Simulation summary

HSE06 on r2SCAN geometries gives an O atom (bonded to 3 In and 1 Zn; 3.58 Å from the defect) at interstitial H (charge -1; as H on metal; nearest metals In at 1.8 Å, In at 2.9 Å, Zn at 3.3 Å, In at 3.4 Å and Zn at 3.5 Å) in reduced-density amorphous InGaZnO4 (ρ = 5.24 g cm⁻³) (remark: such values missed their lab check; a learned potential made the glass; usually not the lowest form at this charge) a ¹⁷O quadrupolar coupling constant C_Q of 3.19 MHz.

HSE06 on r2SCAN geometries gives an O atom (bonded to 1 Ga and 3 Zn; to 4 Zn without the defect; 2.51 Å from the defect) at an O vacancy holding one H (charge -1; as H on metal; the missing O was bonded to 4 Zn; nearest metals Zn at 1.8 Å, Zn at 1.8 Å, Zn at 2.2 Å, Zn at 2.7 Å and Zn at 3.3 Å) in amorphous Ga-Zn oxide (Ga:Zn = 1:5) (remark: such values missed their lab check; a learned potential made the glass; metals trap two of the electrons, and in HSE06 such forms are almost never as stable as charge +1) a ¹⁷O quadrupolar coupling constant C_Q of -2.48 MHz.

r2SCAN gives an O atom (bonded to 1 In and 2 Ga; 2.66 Å from the defect) at interstitial H (charge +1; as a hydroxyl; nearest metals Ga at 2.3 Å, In at 2.5 Å, In at 2.5 Å, Ga at 2.7 Å and Ga at 2.9 Å) in amorphous In-Ga-O with In:Ga = 1:2 (remark: such values missed their lab check; a learned potential made the glass) a ¹⁷O quadrupolar coupling constant C_Q of 5.00 MHz and an asymmetry ηQ of the quadrupole coupling tensor of 0.58.

HSE06 on r2SCAN geometries gives an O atom (bonded to 2 Ga and 1 Zn; 3.17 Å from the defect) at interstitial H (charge -1; as a hydroxyl; nearest metals Ga at 2.5 Å, Ga at 2.6 Å, Ga at 2.6 Å, In at 2.7 Å and Ga at 3.4 Å) in amorphous In-Ga-Zn oxide (In:Ga:Zn = 1:2:1) (remark: such values missed their lab check; a learned potential made the glass; metals trap two of the electrons, and in HSE06 such forms are almost never as stable as charge +1; includes a lasting rearrangement of the glass) a ¹⁷O quadrupolar coupling constant C_Q of 4.28 MHz.

r2SCAN predicts that an O atom (bonded to 1 In and 3 Zn at 1.99 to 2.11 Å) in amorphous In-Ga-Zn oxide (In:Ga:Zn = 1:3:2) (defect-free, quenched sample 5) (remark: such values missed their lab check; a learned potential made the glass) has a ¹⁷O quadrupolar coupling constant C_Q of -2.62 MHz and an asymmetry ηQ of the quadrupole coupling tensor of 0.53.

HSE06 on r2SCAN geometries gives an O atom (bonded to 1 In and 2 Ga; 3.12 Å from the defect) at interstitial H (charge -1; as H on metal; nearest metals Zn at 1.7 Å, In at 2.0 Å, Zn at 2.4 Å, Ga at 3.2 Å and In at 3.2 Å) in amorphous InGaZnO_x (In/Ga/Zn molar ratio 4/2/3) (remark: such values missed their lab check; a learned potential made the glass; usually not the lowest form at this charge) a ¹⁷O quadrupolar coupling constant C_Q of 5.34 MHz.

LAK on r2SCAN geometries predicts that an O atom (bonded to 3 Ga at 1.83 to 2.02 Å) in amorphous In-Ga-O with In:Ga = 1:5 (defect-free, melt-quenched sample 2) (remark: such values missed their lab check; a learned potential made the glass) has a ¹⁷O quadrupolar coupling constant C_Q of 4.99 MHz.

r2SCAN predicts that an O atom (of a hydroxyl; neighbours Zn at 2.03 Å (which has 4 O), Zn at 2.08 Å (4 O), In at 2.28 Å (6 O); H at 0.996 Å; 1.0 Å from the defect) at interstitial H (charge +1; as a hydroxyl; nearest metals Zn at 2.3 Å, Zn at 2.6 Å, In at 2.6 Å, In at 2.6 Å and Ga at 2.8 Å) in amorphous InGaZnO_x (In/Ga/Zn molar ratio 5/1/3) (remark: such values missed their lab check; a learned potential made the glass) has a ¹⁷O quadrupolar coupling constant C_Q of -4.15 MHz and an asymmetry ηQ of the quadrupole coupling tensor of 0.39.

LAK on r2SCAN geometries gives an O atom (bonded to 1 In and 3 Zn; 3.91 Å from the defect) at an O vacancy (charge +2; the missing O was bonded to 1 In and 3 Zn; nearest metals Zn at 1.9 Å, Zn at 2.1 Å, In at 2.2 Å, Zn at 2.5 Å and Zn at 3.6 Å) in amorphous In-Ga-Zn oxide (In:Ga:Zn = 1:1:4) (remark: such values missed their lab check; a learned potential made the glass) a ¹⁷O quadrupolar coupling constant C_Q of -3.72 MHz.

LAK on r2SCAN geometries gives an O atom (bonded to 1 In and 3 Zn; 3.58 Å from the defect) at interstitial H (charge -1; as H on metal; nearest metals Zn at 1.7 Å, In at 1.9 Å, Zn at 2.3 Å, Zn at 2.9 Å and Ga at 3.1 Å) in amorphous In-Ga-Zn oxide (In:Ga:Zn = 1:1:2) (remark: such values missed their lab check; a learned potential made the glass; usually not the lowest form at this charge; includes a lasting rearrangement of the glass) a ¹⁷O quadrupolar coupling constant C_Q of 0.86 MHz.

r2SCAN gives an O atom (bonded to 2 In, 1 Ga and 1 Zn at 1.93 to 2.22 Å) in amorphous InGaZnO_x (In/Ga/Zn molar ratio 5/1/6) (defect-free, melt-quenched sample 3) (remark: such values missed their lab check; a learned potential made the glass; the sign means little, as η is near 1) a ¹⁷O quadrupolar coupling constant C_Q of -2.03 MHz and an asymmetry ηQ of the quadrupole coupling tensor of 0.99.

LAK on r2SCAN geometries predicts that an O atom (bonded to 3 In and 1 Zn; 3.32 Å from the defect) at an O vacancy holding one H (charge +1; as H on metal; the missing O was bonded to 2 In and 1 Ga; nearest metals Ga at 2.0 Å, In at 2.4 Å, In at 2.7 Å, In at 3.1 Å and In at 3.3 Å) in amorphous InGaZnO_x (In/Ga/Zn molar ratio 10/1/1) (remark: such values missed their lab check; a learned potential made the glass) has a ¹⁷O quadrupolar coupling constant C_Q of 1.98 MHz.